Sc8Au6InGa (C2/m) was studied in DFT-r2SCAN, where its density equals 9.077 g/cm³, its mean distance to the nearest neighbour equals 2.881 Å, its lattice constant a equals 15.98 Å, its lattice constant b equals 4.813 Å, its lattice constant c equals 8.335 Å and its β of the conventional cell equals 99.95 °.